DFT results

1. AlB6Sb7 (space group R3): HSE06 crystal density 5.802 g cm⁻³, avg. NN distance rNN 2.291 angstrom, lattice parameter a 10.03 angstrom, c-axis length 9.306 angstrom, Sb-site bond distance averaged over the first neighbor shell 2.283 angstrom
2. HfNbZn6 (space group P4/mmm, no. 123): PBEsol second-order elastic constant C33 178.5 GPa, second-order elastic constant C44 88.89 GPa, VRH Poisson's ratio 0.288, longitudinal wave velocity of the polycrystalline aggregate 4.793 km/s, vt (polycrystal) 2.617 km/s, θD from the mean sound velocity 351.4 K
3. Pt2Si (space group P6_3/mmc, no. 194): PBEsol ΔHf -0.49 eV per atom; vs experiment: Pt2Si (I4/mmm): formation enthalpy -213.4 kJ/mol
4. Sc5CuSe6S2 (space group R3m, no. 160): HSE06 lattice parameter a 7.747 angstrom, c-axis length 19.05 angstrom, crystal density 4.157 g cm⁻³, avg. NN distance rNN 2.509 angstrom, minimum first-shell coordination distance d_min of Sc 2.458 angstrom, maximum first-shell bond length around scandium 2.749 angstrom
5. BeZnSiGeAs4 (space group P1, no. 1): GW (G₀W₀@r2SCAN) computed bandgap 1.41 eV
6. LiZnInSe3 (space group Cm, no. 8): PBEsol B0 41 GPa
7. C28H12F4N4O2S2 (space group P-1), at 3 GPa: r2SCAN+D3(BJ) maximum first-shell bond length around nitrogen 1.156 angstrom, relative change in volume ΔV/V0 -12.66 %
8. Ni2GeO4 (space group Fd-3m, no. 227), at p = 5 GPa: DD-r2SCANH computed bandgap 3.92 eV